First-principles data

crystal  symmetry  system  functional  remark  result
aqueous Si-O scission with F⁻ as the etching species (Si(OH)3-OSiH3 cluster for SiO2)  -  6 added explicit waters, c(etchant) = 1 mol/L, along the associative path  LC-ωPBE-D3(BJ)/SMD//B3LYP-D4  this method missed its lab check; the change with temperature is unreliable  log10 of the per-bond transition state theory rate in s⁻¹ at 80 °C in 1 M etchant 1.3
GeCl3Br⁻(g) → GeCl3(g) + Br⁻(g)  -  -  ωB97M-V//ωB97X-D3(BJ)  not checked against measurements  dissociation energy D_0 1.94 eV
H2S on Ir(111) with one fcc-hollow O per four surface Ir atoms in a (2×2) arrangement  -  coverage 0.98 × 10¹⁴ cm⁻², molecular state  r2SCAN+rVV10  -  shortest bond from adsorbate S to surface Ir 2.33 Å; largest change in S-H bond length on adsorption 0.015 Å
AsH2⁺ + NCO⁻ channel in the electron-impact ion-pair dissociation of gas-phase AsH2(NCO)  -  -  PBE0-D3(BJ)//ωB97X-D3(BJ)  not checked against measurements  thermodynamic threshold (T = 0 K) 9.25 eV
amorphous Si3N4 surface with 4.3 NH2 and 4.3 NH groups per nm²  -  Br atom (bonded to Hf; one of 4 alike) of intact adsorbed HfBr4, surface coverage 0.86 nm⁻²  r2SCAN+rVV10  one small patch, and a learned potential made the glass; the surface is metastable, as it has a lower form; at best metastable, as a reacted form is lower  d(Br–Hf) 2.61 Å; perpendicular height above the outermost heavy atom of the adsorbate-free substrate 0.8 Å
charge-compensated W-doped polar orthorhombic Hf0.5Zr0.5O2 (Pca2_1) with W on 12.5% and vacancies on 6.25% of the cation sites  -  cell and ions relaxed to zero stress, single Zr14Hf12W4O64 SQS cell  r2SCAN+rVV10  the polar phase is strongly distorted  effective coordination number (ECN) of O 2.8; mean bond distance of O to its bonded neighbours 2.064 Å
gaseous Mo(OH)2⁺  -  quartet, cation of: dihydroxomolybdenum  r2SCAN-D4//ωB97X-D3(BJ)  the doublet is spin-contaminated, so the true gap may differ much  electronic energy of the S = 1/2 state relative to the S = 3/2 state 0.58 eV
dissociation of gaseous HfF2(NH2)⁺ into HfF(NH2) and F⁺  -  -  ωB97M-V//ωB97X-D3(BJ)  not checked against measurements; the spin-orbit correction may lower a closed shell slightly too much  dissociation energy D_0 16.93 eV
the gas-phase protolysis Rh(Me-amd)(CO)2 + CH3OH → Rh(CH3O)(CO)2 + HMe-amd  -  HMe-amd: N,N'-dimethylacetamidine, Me-amd: N,N'-dimethylacetamidinate  transition-state theory with Eckart tunneling on ωB97M-V//ωB97X-D3(BJ)  this method missed its lab check on rates; in ωB97M-V at 300 °C it's limited by the products' separation, so only an upper bound  log₁₀ of the rate coefficient in cm³ molecule⁻¹ s⁻¹ at 100 °C in the high-pressure limit -25.2; log₁₀ of the rate coefficient in cm³ molecule⁻¹ s⁻¹ at 200 °C in the high-pressure limit -21.4; log₁₀ of the rate coefficient in cm³ molecule⁻¹ s⁻¹ at 300 °C in the high-pressure limit -18.9; log₁₀ of the rate coefficient in cm³ molecule⁻¹ s⁻¹ at 400 °C in the high-pressure limit -17.2
reaction of AlH(CH3)2 with CH3OH to form Al(CH3O)(CH3)2 and H2 in the gas phase  -  -  PW6B95-D3(BJ)//ωB97X-D3(BJ)  the same calculation in ωB97M-V missed its lab check on activation energies  H(TS) − H(separated reactants) at 298 K on the singlet (S = 0) surface -34.7 kJ mol⁻¹
gaseous Y(iPr-fmd)⁺  -  doublet, cation of: (N,N'-diisopropylformamidinato)yttrium  ωB97X-D3(BJ)  -  zero-point vibrational energy 5.918 eV
cubic zinc-blende ZnO with 41.7% of the cations substituted by Cd  -  cell and ions relaxed to zero stress, single Zn28Cd20O48 SQS cell  r2SCAN+rVV10  -  V per cation 26.65 Å^3
Al3Zr4  P6/mmm  Al_i center  r2SCAN  not checked against measurements; a lower path may exist  migration volume in the basal plane 0.5 Å^3; Vineyard prefactor of the jump rate, basal-plane hop 4.9 THz; unstable-mode frequency (magnitude) at the saddle point for a jump in the ab plane 2.1 THz
amorphous InGaZnO4  -  O atom (bonded to 1 In, 1 Ga and 2 Zn; 3.55 Å from the defect) at an O vacancy (charge +2; the missing O was bonded to 1 In and 3 Zn; nearest metals Zn at 2.2 Å, In at 2.2 Å, Zn at 2.4 Å, Zn at 2.5 Å and Zn at 3.3 Å)  LAK on r2SCAN geometries  such values missed their lab check; a learned potential made the glass  NQCC C_Q for ¹⁷O 1.95 MHz
CH3NH2* dissociation into CH3* and NH2* on Mo(321)  -  -  rev-vdW-DF2  not checked against measurements  energy of reaction with all species adsorbed separately -1.75 eV
gas-phase reaction TeHMe → TeMe + H  -  -  a collision-limit estimate on ωB97M(2)//PBE0-D3(BJ)  not checked against measurements; spin-orbit coupling is treated only roughly  upper-bound log10 k(p→∞) at 200 °C, with k in s⁻¹ -13.8; upper-bound log10 k(p→∞) at 300 °C, with k in s⁻¹ -8.6; upper-bound log10 k(p→∞) at 400 °C, with k in s⁻¹ -5.0
amorphous ZrO2/amorphous Al2O3 heterostructure  -  Zr atom (bonded to 7 O at 2.04 to 2.31 Å; 2.9 Å from the defect's centre; 3.1 Å into the amorphous ZrO2 from the interface) at an O vacancy (charge +1; spin moment 1 μB; 1.7 Å into the amorphous ZrO2 from the interface) in a stack  HSE06  one small model of the interface; includes a wider rearrangement of the stack; the carrier is trapped on other atoms nearby  net charge on Zr from ground-state IAO population analysis 1.63 e
antipolar orthorhombic (Pbca) ZrO2 with Ba on 3.12% of the cation sites and compensating vacancies on 1.56% of the O sites  -  clamped to the polar phase's (111) plane at +1% biaxial strain, in its own lowest orientation, one quasi-random Zr31BaO63 cell  HSE06 on r2SCAN+rVV10 geometries  not checked against measurements  computed band gap (counting any defect levels) 5.29 eV
vacant O site near the boundary between non-crystalline Al2O3 and non-crystalline InGaZn4O7  -  at a depth of 3.0 Å in amorphous Al2O3 from interface 1, 3-fold coordinated by Al, EF = E_VBM of a-InGaZn4O7, relative to molecular O2  HISS  one site in one model; includes a wider rearrangement of the stack; not converged with the cell's size; not checked against measurements  E_form(q = +1) 4.07 eV
the reaction cyclo[CH2CHCHCHCHCH]* → C6H6* + H* on Al-terminated γ-TiAl(110)  -  -  harmonic transition-state theory on r2SCAN+rVV10//rev-vdW-DF2  the same calculation in rev-vdW-DF2 missed its lab check on barriers; the slab's lower magnetic state isn't used  log10(k1/s⁻¹), forward step, T = 200 °C 6.8; log10(k1/s⁻¹), forward step, T = 300 °C 8.0; log10(k1/s⁻¹), forward step, T = 400 °C 8.8; common logarithm of the rate constant of the back reaction in s⁻¹ per site, at 300 °C and unit coverages -1.7
amorphous In-Ga-Zn oxide (In:Ga:Zn = 2:1:1)  -  O atom (bonded to 2 In and 1 Ga at 1.87 to 2.17 Å) (the higher in coupling of 2 such), defect-free, quenched sample 7  r2SCAN with semicore states  such values missed their lab check; a learned potential made the glass  NQCC C_Q for ¹⁷O 5.16 MHz
Si adatom layer on the (0001) face of cobalt  -  surface cell area 0.85 nm²  rev-vdW-DF2  -  work function Φ at 1.2 nm⁻² 5.09 eV; average QTAIM (Bader) charge per adsorbate at 1.2 nm⁻² 0.35 e; work function Φ at 11.8 nm⁻² 4.85 eV; average QTAIM (Bader) charge per adsorbate at 11.8 nm⁻² 0.12 e; work function Φ at 14.1 nm⁻² 4.83 eV; average QTAIM (Bader) charge per adsorbate at 14.1 nm⁻² 0.11 e
Ga0.75Sc0.25N:In (8.33 cat%), layered hexagonal structure with the layers fixed flat  -  cell and ions relaxed to zero stress, single Ga32Sc12In4N48 SQS cell  r2SCAN+rVV10  not checked against measurements  a-axis length 3.448 Å; cell parameter c 4.605 Å
TiRu  Pm-3m  vacancy-assisted Al migration, Ti-site substitutional–vacancy pair, vacancy also on the Ti site  r2SCAN  this method missed its lab check; an upper bound  extrinsic diffusion activation energy (fixed vacancy concentration) 2.86 eV
a shorted capacitor of wurtzite Al0.67Sc0.33N (0001) between Al(111) electrodes  -  8 cation planes thick, ordered alloy with zigzag chains of the rarer cation, fcc Al strained to fit the film, abrupt single-domain model, with 1/3 N removed and 1/3 O added for each outermost cation at its top interface, polarized away from the top interface  RPBE on r2SCAN+rVV10 geometries  not checked against measurements; an electrode reconstructed in the reference capacitor  Δ(E_CBM − EF) at the top interface relative to the stoichiometric termination -0.11 eV
gas-phase reaction Se(NEt2)2 + H2O → Se(NEt2)(OH) + HNEt2  -  -  ωB97M-V//PBE0-D3(BJ)  not checked against measurements  enthalpy change of the reaction at 298 K 19.6 kJ mol⁻¹; ΔG (298 K, 1 bar) 7 kJ mol⁻¹; ΔG (500 K, 1 bar) -2 kJ mol⁻¹; ΔG (700 K, 1 bar) -11 kJ mol⁻¹
an isolated pair of neutral Al and Tc atoms  -  lowest electronic state found, the interaction energy over the bare nuclei's repulsion  scalar-relativistic r2SCAN  not checked against measurements  Coulomb screening factor for atoms 0.5 Å apart 0.0671; Coulomb screening factor for atoms 0.6 Å apart 0.0452; Coulomb screening factor for atoms 0.7 Å apart 0.0322; Coulomb screening factor for atoms 0.8 Å apart 0.0235
Cu(CH3N(CH3)CH2CH(CH2)O) adsorbed on Al-terminated θ-CuAl2(001)  -  -  rev-vdW-DF2  -  Cu-N bond length of the adsorbed species 2.07 Å; longest C-N bond length in the adsorbate 1.50 Å
bare Si(001) slab with the (2×1) reconstruction  -  band of the As-H stretch of AsH2 bonded to Si (the higher in wavenumber of 2 such; one mode per cell) at the reacting site after the step AsH3(g) → AsH2* + H* (at neighbouring atoms of two dimers in one row (bare Si and bare Ge)), cell area 2.4 nm²  rev-vdW-DF2  not checked against measurements; the product may have lower forms  infrared intensity per cell for polarization perpendicular to the surface 3.5 km/mol
dicobalt hexacarbonyl tert-butylacetylene adsorbed on bare RuAl(110)  -  coverage 1.00 × 10¹⁴ cm⁻², molecular state  rev-vdW-DF2  at best metastable, as a reacted form is lower in r2SCAN+rVV10  shortest bond from adsorbate C to surface Ru 1.98 Å
Ta2N  P-31m  W on Ta's site, rich limits set by the pure elements or spontaneous vacancies, ignoring other compounds  RPBE on r2SCAN geometries  not checked against measurements  E_sol(W), Ta-rich, μ_W = E_bulk(W) 1.29 eV; E_sol(W), N-rich, μ_W = E_bulk(W) 0.11 eV
otherwise H-covered 4H-SiC(11-20)  -  reaction NH3(g) → NH2* + H* (dissociative adsorption; NH2 goes to the Si atom and H to the C atom) at two bonded surface atoms (bare Si and bare C), 1.07 nm² cell  HSE06-D3(BJ)//r2SCAN+rVV10  not checked against measurements  E_ads of the unreacted molecule (negative = bound) -1.60 eV; reaction energy from separated reactants to product -3.49 eV